We ran rev-vdW-DF2 on adsorbed W(C$_6$H$_6$) on W(110) (remark: this method missed its lab check) and found that its formation energy relative to W(s), CH$_4$(g) and H$_2$(g) is 5.65 eV. When monoclinic HfO$_2$ (hafnia) in P2$_1$/c, #14 (baddeleyite, a < b < c, β = 100°, uniaxial strain perpendicular to (010), transverse lattice vectors fixed) is calculated with HSE06 on r2SCAN geometries (remark: on a coarse k-mesh that may miss the band edges), the band gap at the r2SCAN maximum stress is 5.64 eV. When Cu in Fm-3m (in shear on (001) along [110], other stresses relaxed) is calculated with DFT-r2SCAN (remark: past the first instability in r2SCAN), the length of the most stretched Cu–Cu bond at 17.5% shear strain is 2.745 angstrom, the length of the most stretched Cu–Cu bond at 21% shear strain is 2.795 angstrom, the length of the most stretched Cu–Cu bond at 24.5% shear strain is 2.846 angstrom and the length of the most stretched Cu–Cu bond at 28% shear strain is 2.897 angstrom. We ran LAK on r2SCAN geometries on an In atom (neighbours O at 2.06, 2.16, 2.18, 2.19, 2.24 and 2.28 Å; nearest metal Zn at 3.01 Å; 4.04 Å from the defect) at an O vacancy (charge +1; the missing O was bonded to 1 Ga and 2 Zn; nearest metals Ga at 1.5 Å, Zn at 1.8 Å, Zn at 2.1 Å, Zn at 3.4 Å and Ga at 3.6 Å) in low-density a-InGaZnO$_4$ model with ρ = 5.24 g·cm⁻³ (remark: a learned potential made the glass; this form is never the stable one in HSE06) and found that its s contribution to the local spin moment in the PAW sphere is 0.003 electrons, its p-projected spin density integrated over the atomic PAW sphere is 0.002 electrons and its on-site d spin population (PAW sphere) is 0.001 electrons. When the reaction O-H* + HfCp2Me2 → O-Hf(C5H5)2Me* + CH4 (HfCp2Me2 = bis(cyclopentadienyl)dimethylhafnium) at a full inhibitor layer of bis(dimethylamino)dimethylsilane (bound by SiMe2(NMe2)2 + H* → SiC4H12N* + C2H7N; 2.1 per nm²), less one molecule per cell, on a-SiO$_2$ with a surface OH coverage of 4.1 per nm² (1.45 nm² surface unit cell) is calculated with HSE06-D3(BJ)//r2SCAN+rVV10 (remark: not checked against measurements; one patch of a glass that a learned potential made; the reference layer relaxed to a lower form; the slab has a lower form), the E$_{TS}$ relative to the separated reactants is -0.08 eV, the surface reaction barrier starting from the adsorbed state is 0.86 eV, the inhibitor-induced shift in transition-state energy (inhibited minus uninhibited surface, each at its best site) is 0.76 eV, the ΔE, separated reactants → adsorbed products is -2.26 eV and the ΔE, separated reactants → separated products is -2.17 eV. We ran transition-state theory on rev-vdW-DF2//r2SCAN+rVV10 (no better than guessing on published processes) on the initial uptake of tetrakis(tert-butoxo)hafnium after the inhibitor 3-hexyne (100 Pa; a layer with a one-molecule gap in each cell wherever it stays) on clean (0001) surface of ruthenium in comparison with amorphous HfO$_2$ bearing 6.7 OH per square nanometer (precursor pressure at the surface 10 Pa) (remark: this method missed its lab check on sticking probabilities; first steps on ideal surfaces, not a film's selectivity; one patch of a glass that a learned potential made; this approach missed its lab check on selectivity; uptake on Ru(0001) is rough) and found that its log10 of the Ru(0001)/HfO$_2$ uptake rate ratio at 150 °C is -18.5, its log10 of the Ru(0001)/HfO$_2$ uptake rate ratio at 250 °C is -16.8 and its log10 of the Ru(0001)/HfO$_2$ uptake rate ratio at 350 °C is -15.3. We ran PBEsol on HSE06 geometries on a nearest-neighbor F$_{O}$–v$_{Si}$ pair in sinoite (disilicon dinitride oxide) (charge -2, spin 1/2, about C1 symmetry, nucleus: N with 2 Si at 1.62 Å, 3.11 Å from the atom with the most spin) and found that its ¹⁴N Fermi contact hyperfine constant is 11.2 MHz, its ¹⁴N anisotropic hyperfine constant b (A∥ = a + 2b) is 2.94 MHz and its atomic spin population (Voronoi partitioning) is 0.066 electrons. We ran r2SCAN with HSE06 band edges + a hydrogenic model with r2SCAN's band mass on interstitial Cu in 4H-SiC in P63mc (remark: a lower state may be missing; less sure for a partly filled d or f shell; the host's gap may be too narrow) and found that its ε(0/+1) − E$_v$ is 3.09 eV and its E$_c$ − ε(0/+1) is 0.05 eV. We ran LAK ΔSCF on r2SCAN geometries on an O atom (bonded to 2 Si at 1.64 to 1.72 Å and 1 W at 2.46 Å; 2.5 Å into the amorphous SiO2 from the electrode's outer plane) in a stack of W(110)–amorphous SiO$_2$–W(110) junction with O added at an areal density of 1.8 nm⁻² (remark: atoms' shifts narrowly missed their lab check; one small model of the interface; the stack has a lower, rebuilt form; the shift's zero is unsure by a few tenths of an eV) and found that its O 1s CLS vs. mean BE in a-SiO$_2$ at 3–5.5 Å from the metal is -0.73 eV. When the reaction Ru(chd)(CO)3 → Ru(chd)(CO)2* + CO* (Ru(chd)(CO)3 = tricarbonyl(1,3-cyclohexadiene)ruthenium) at a full inhibitor layer of butanethiol (bound by BuSH → C4H9S* + ½ H2; 5.7 per nm²), less one molecule per cell, on bare Ru(0001) (1.57 nm² cell, gas at 10 Pa) is calculated with transition-state theory on r2SCAN+rVV10 (remark: not checked against measurements; from a constrained structure, not a true saddle; other bonds change too; the inhibitors move aside, over an unknown barrier; the top may be a constrained point on the way into the layer; with estimated vibrations), the log10 of the pre-exponential factor for the reaction from the adsorbed state in s⁻¹ at 250 °C is 10.6 and the log10(k/s⁻¹) from the adsorbed state at 250 °C is -1.3. We ran LAK + defect scattering theory on a C$_{Si}$ center in orthorhombic Ni$_2$Si (dinickel silicide) in Pnma, #62 (remark: not checked against measurements) and found that its orientationally averaged specific residual resistivity (dilute limit) is 15.4 μΩ cm per at.%. When a surface O atom (bonded to H and 2 Zn; 0.2 Å above the adsorbate-free surface's top heavy atom) beside the adsorbed product of the step O-GaEt2* + H2O → O-GaEt(OH)* + C2H6 (earlier: GaEt3 binds at O-H and loses Et as C2H6) on hydroxylated wurtzite ZnO(0001) surface with 5.6 OH per nm² in bridge sites (θ = 0.92 nm⁻²) is calculated with r2SCAN on r2SCAN+rVV10 geometries (remark: the slab has an unscreened polarization field; the product may have lower forms), the ground-state q$_{Bader}$(O) is -1.27 e and the net Bader charge of the core-ionized oxygen atom, core-hole charge included is -0.81 e. When gaseous SiH3(SH) is calculated with PBE0-D3(BJ), the R(Si-H), central atom-ligand is 1.481 angstrom, the R(Si-S), central atom-ligand is 2.139 angstrom, the q$_{IAO}$ of the central Si is 0.58 e and the atoms-in-molecules (AIM) charge of the central Si atom is 2.69 e. When the reaction Ir(C2H4)2(Cp)* + H* → Ir(C2H4)2* + CpH* on Ir(211) is calculated with r2SCAN+rVV10//rev-vdW-DF2 (remark: this method puts whole depositions too far uphill), the ΔE of reaction with adsorbates at infinite separation is -1.81 eV. We ran optB88-vdW//rev-vdW-DF2 on the reaction H2* → 2 H* on Si-terminated tetragonal MoSi2(112) precovered with 14.5 O per nm² (1.24 nm² surface supercell) (remark: the same calculation in rev-vdW-DF2 missed its lab check on clean surfaces' barriers; the surface itself rearranges; the layer has a lower arrangement that the search missed; may include a further rebuilding of the surface) and found that its forward activation barrier from the adsorbed reactant is 1.04 eV and its E$_{TS}$ − E(separately adsorbed products) is 2.28 eV. We ran scalar-relativistic PBE0 on an isolated Be⁰–As⁰ atom pair (lowest-energy state found, zero impact parameter, as a function of c.m. collision energy) (remark: not checked against measurements) and found that its distance of closest approach at 1000 eV is 0.3123 angstrom and its distance of closest approach at 3000 eV is 0.1879 angstrom.